Q: What does ωB97X-D3(BJ) give for gaseous SCl2⁻ (doublet, anion of: sulfur dichloride)?
A: The zero-point energy is 0.037 eV.

Q: What does r²SCAN+rVV10 give for perovskite BaTiO3 with 1 Ti vacancy and 2 O vacancies in 8 formula units (lowest arrangement found, stress-free, space group Cm) (remark: not checked against measurements)?
A: The mean bond length of Ba is 2.825 Å, the shortest bond of Ba is 2.656 Å, the effective coordination number of Ba is 10.8, the largest displacement of Ba from its ideal site is 0.17 Å, the mean bond length of Ti is 1.933 Å and the shortest bond of Ti is 1.710 Å.

Q: What does HISS give for a regular Ga atom (as a self-trapping site) near the interface of amorphous SiO2 on amorphous InGaZnO4 (model 2) (6.1 Å into the amorphous InGaZnO4 from interface 2, at a site bonded to 4 O) (remark: one site in one model; shallow levels aren't counted)?
A: The stable charge across the gap of amorphous InGaZnO4 is 0.00 e.

Q: What does r2SCAN give for an O atom (neighbours Ga at 1.86 Å (which has 4 O), Ga at 1.93 Å (3 O), Zn at 2.06 Å (5 O), In at 2.51 Å (5 O); 2.58 Å from the defect) at an O vacancy holding one H (charge +1; as H on metal; the missing O was bonded to 2 In, 1 Ga and 1 Zn; nearest metals Ga at 1.8 Å, Zn at 2.2 Å, In at 2.6 Å, In at 2.8 Å and Ga at 3.3 Å) in InGaZnO4 (amorphous, quench rate = 270 K/ps) (remark: not checked against measurements; a learned potential made the glass; without the cell's charged background, about 0.2 eV higher per unit of positive charge; with the core hole its sign may differ)?
A: The initial-state O 1s binding-energy shift (relative to its element's mean in the defect-free film) is 0.42 eV and the initial-state O 1s binding-energy shift (relative to the same atom without the defect) is 0.99 eV.

Task: estimate the r2SCAN result for a Ga atom (bonded to 4 O; 3.75 Å from the defect) at an O vacancy holding one H (charge -1; as H on metal; the missing O was bonded to 3 Ga; nearest metals Ga at 1.6 Å, In at 1.8 Å, Ga at 2.1 Å, Ga at 3.1 Å and Ga at 3.4 Å) in a-InGaO (In:Ga = 1:5) (remark: not checked against measurements; a learned potential made the glass; metals trap two of the electrons, and in HSE06 such forms are almost never as stable as charge +1; without the cell's charged background, about 0.2 eV higher per unit of positive charge; with the core hole its sign may differ).
Answer: initial-state Ga 1s binding-energy shift (relative to its element's mean in the defect-free film) -0.30 eV and initial-state Ga 1s binding-energy shift (relative to the same atom without the defect) -0.10 eV

Q: What does LDA give for Ga-doped rutile TiO2 with 2 Ga replacing Ti and 1 O vacancy per 12 formula units (lowest arrangement found, stress-free, space group Pmm2, the ideal rutile cell's axes a ≤ b, single domain at 0 K and fixed strain) (remark: the same calculation in r2SCAN+rVV10 missed its lab check; the cell is polar, so this may be a frozen ferroelectric's response; undoped rutile TiO2 comes out much too soft)?
A: The permittivity between fields of ±1 MV/cm (along c) is 215, the polarization induced by 1 MV/cm (along c) is 18.94 μC/cm² and the energy density stored at 1 MV/cm (along c) is 7.47 J/cm³.

Task: estimate the scalar-relativistic r²SCAN result for a pair of neutral Sr and Au atoms in vacuum (lowest-energy state found, μ > 0 for Au(δ+) polarity).
Answer: dipole moment (2.4 Å apart) -1.98 D

Q: What does ωB97M-V//PBE0-D3(BJ) give for the gas-phase reaction WF6 + NH3 → WF5(NH2) + HF (remark: not checked against measurements)?
A: The reaction enthalpy at 298 K is 45.4 kJ/mol, the Gibbs energy of reaction at 298 K and 1 bar is 41 kJ/mol, the Gibbs energy of reaction at 500 K and 1 bar is 38 kJ/mol and the Gibbs energy of reaction at 700 K and 1 bar is 35 kJ/mol.

Task: estimate the r²SCAN+rVV10 result for rearranged OH-terminated amorphous Al2O3 with 5.4 OH/nm² replaced by F (1.11 nm² supercell) (remark: a rebuilt layer, which a real surface needn't reach; from a provisional projection; one patch of a glass that a learned potential made).
Answer: mean ICOHP of the intact back bonds to O before the modification (surface Al bonded to 1 F of the added atoms) -5.59 eV and mean ICOHP of the intact back bonds to O after the modification (surface Al bonded to 1 F of the added atoms) -5.59 eV

Task: estimate the PBE0-D3(BJ)/SMD//B3LYP-D4 result for the aqueous cleavage of the Si-O bond of Si(OH)3-OB(OH)3⁻ (a cluster model of borosilicate glass) by HF with H3O⁺ (3 further explicit waters, etchant at 1 mol/L, its parts already together, associative path) (remark: this method missed its lab check).
Answer: Gibbs energy of the fourth intermediate relative to the separated reactants (adduct, 25 °C) -23.2 kJ/mol, Gibbs energy of the fifth transition state relative to the separated reactants (Si-O breaks, 25 °C) -8.4 kJ/mol and Gibbs energy of the product complex relative to the separated reactants (25 °C) -47.5 kJ/mol

Q: What does r²SCAN-D4/SMD//B3LYP-D4 give for the aqueous Ga(OH)2(H2O)-OGa(OH)2(H2O) + Cl⁻ reaction (Ga–O cleavage, Ga2O3 cluster model) (3 additional explicit H₂O, etchant at 1 mol L⁻¹, path starting with binding of the new group at the metal center) (remark: this method missed its lab check; includes the metal's uptake of water; the metal may hold too few waters; forms with a further bridge, which can be much lower, were left out)?
A: The Gibbs energy of the reactant complex relative to the separated reactants (25 °C) is -18.0 kJ/mol, the Gibbs energy of the first transition state relative to the separated reactants (Ga-Cl forms and H transfer, 25 °C) is -10.2 kJ/mol, the Gibbs energy of the intermediate relative to the separated reactants (with the bond whole and a new group other than water on the metal, 25 °C) is -21.5 kJ/mol, the Gibbs energy of the second transition state relative to the separated reactants (Ga-O breaks, 25 °C) is 1.9 kJ/mol and the Gibbs energy of the product complex relative to the separated reactants (25 °C) is -9.5 kJ/mol.

Task: estimate the ωB97M-V/SMD//B3LYP-D4 result for Si nitride Si-N bond cleavage by F⁻ (SiF3-NH2 cluster, water as solvent) (3 additional explicit water molecules, 1 M etchant, associative mechanism) (remark: this method missed its lab check).
Answer: electronic energy of the reactant complex relative to the separated reactants -26.7 kJ/mol, electronic energy of the first intermediate relative to the separated reactants (adduct) -99.6 kJ/mol, electronic energy of the second transition state relative to the separated reactants (Si-O forms) -68.0 kJ/mol, electronic energy of the second intermediate relative to the separated reactants (adduct) -75.0 kJ/mol, electronic energy of the third transition state relative to the separated reactants (2 H transfers) -71.0 kJ/mol and electronic energy of the third intermediate relative to the separated reactants (adduct) -161.4 kJ/mol

Q: What does PBEsol ΔSCF on r²SCAN+rVV10 geometries give for a surface W atom (bonded to 10 W; level with the surface's top heavy atom; one of 16 alike) of clean W(110) surface (remark: its lab check passed, but had no case like this)?
A: The core-level W 4f7/2 binding energy (from the Fermi level, calibrated to one measured line) is 31.18 eV and the core-level W 4f7/2 binding-energy shift (relative to the substrate's own line) is -0.21 eV.

Task: estimate the ωB97M-V//ωB97X-D3(BJ) result for the gas-phase dissociation GaMe2(NH3)⁺ → GaMe(NH3)⁺ + CH3 (remark: not checked against measurements).
Answer: dissociation energy at 0 K 3.41 eV

Q: What does LAK on r²SCAN geometries give for an O atom (bonded to 2 In and 2 Ga; 3.22 Å from the defect) at interstitial H (charge +1; as a hydroxyl; nearest metals In at 2.4 Å, In at 2.6 Å, In at 2.7 Å, In at 2.7 Å and Ga at 2.9 Å) in a-InGaO (In:Ga = 2:1) (remark: such values missed their lab check; a learned potential made the glass)?
A: The quadrupole coupling C_Q of ¹⁷O is -1.93 MHz.

Task: estimate the HSE06 result for F_O in m-hafnia (3-fold O site, q = +1).
Answer: distance from F to Hf (the nearest Hf) 2.14 Å, stretching force constant between F and Hf (the nearest Hf) 3.7 eV/Å², distance from F to Hf (the 2nd nearest Hf) 2.17 Å, stretching force constant between F and Hf (the 2nd nearest Hf) 2.2 eV/Å², distance from F to Hf (the 3rd nearest Hf) 2.27 Å and stretching force constant between F and Hf (the 3rd nearest Hf) 0.9 eV/Å²

Task: estimate the r²SCAN+rVV10 result for the reaction MoCl5 → MoCl4* + Cl* at a full inhibitor layer of trichloro(propyl)silane (bound by Si(nPr)Cl3 → SiC3H7Cl2* + Cl*; 1.7 per nm²), less one molecule per cell, on bare (100) face of TiN (surface cell area 1.78 nm²) (remark: not checked against measurements; its electronic state is in doubt).
Answer: reaction energy (from the separated reactants to the adsorbed products) -5.71 eV

Task: estimate the HSE06 result for δ-Ni2Al3 (P-3m1) (r2SCAN structure).
Answer: product ρλ of resistivity and mean free path (constant mean free path, along a) 11.9 ×10⁻¹⁶ Ω m², product ρλ of resistivity and mean free path (constant mean free path, along c) 18.9 ×10⁻¹⁶ Ω m² and product ρλ of resistivity and mean free path (constant mean free path, from the conductivity's mean over directions) 13.6 ×10⁻¹⁶ Ω m²

Task: estimate the r2SCAN result for oxygen vacancy with incorporated sulfur near the interface between amorphous Al2O3 and the amorphous InGa3Zn2O8 beneath it (0.7 Å deep in a-Al2O3, measured from interface 1) (remark: one site in one model; a lower structure may be missing; includes a wider rearrangement of the stack; an unsure charge correction; its depth differs with its charge; not checked against measurements).
Answer: passivation reaction energy (negative if exothermic) exchanging atoms with orthorhombic S8 (Fermi level at mid-gap of amorphous InGa3Zn2O8) -0.11 eV and passivation reaction energy (negative if exothermic) from H2S, releasing H2 (Fermi level at mid-gap of amorphous InGa3Zn2O8) 0.17 eV

Q: What does ωB97M-V//ωB97X-D3(BJ) give for the gas-phase dissociative electron attachment e⁻ + AlH2(AsH3) → AlH2⁻ + AsH3 (remark: not checked against measurements)?
A: The thermochemical threshold energy at 0 K is -0.74 eV.

Task: estimate the r²SCAN+rVV10 result for the reaction O-H* + Hf(NMe2)4 → O-Hf(NMe2)3* + HNMe2 (Hf(NMe2)4 = tetrakis(dimethylamido)hafnium) at a full inhibitor layer of acetylacetone (enol) (bound by Hacac + OH* → C5H7O2* + H2O; 2.0 per nm²), less one molecule per cell, on a-TiO2 with an OH site density of 4.1 sites/nm² (surface cell area 1.46 nm²) (remark: not checked against measurements; one patch of a glass that a learned potential made).
Answer: transition-state energy (relative to the separated reactants) -1.29 eV, activation barrier (from the adsorbed state) 0.48 eV, shift of the transition-state energy by the inhibitor (inhibited less uninhibited surface, each at its best site) 0.90 eV, reaction energy (from the separated reactants to the adsorbed products) -2.55 eV and reaction energy (from the separated reactants to the separated products) -2.52 eV

Q: What does harmonic transition-state theory on RPBE//rev-vdW-DF2 give for the loss of one O atom from adsorbed HCOOH to the Rh(111) surface, leaving CHOH* and O*, at a CO precoverage of 9.9 per nm² (supercell area of 1.01 nm²) (remark: the barrier may be too high, as the path starts above the reactants' lowest state; the reactant is unbound in this method, so this means little)?
A: The log10 of the forward rate constant in s⁻¹ (200 °C) is -13.2, the log10 of the forward rate constant in s⁻¹ (300 °C) is -8.8 and the log10 of the forward rate constant in s⁻¹ (400 °C) is -5.8.

Task: estimate the r²SCAN + harmonic transition-state theory result for migration of the hydrogen interstitial in orthorhombic MoN (molybdenum mononitride) (Pnma) (tunneling neglected, along the fastest direction [010], p(H2) = 1 bar, assuming a dilute solution and no compound formation) (remark: not checked against measurements; the defect's cell may have distorted, which slightly raises its energy).
Answer: log10 of the permeability in atoms/(m s) (100 °C) -15.1, log10 of the permeability in atoms/(m s) (400 °C) 0.3 and log10 of the permeability in atoms/(m s) (800 °C) 7.4

Task: estimate the PBE0-D3(BJ)//ωB97X-D3(BJ) result for gaseous SiF(NMe2)2 (name: bis(dimethylamido)fluorosilicon) (remark: not checked against measurements).
Answer: vertical ionization energy 7.32 eV, adiabatic ionization energy 5.94 eV, vertical electron affinity 0.36 eV, adiabatic electron affinity 1.19 eV and anion vertical detachment energy 1.81 eV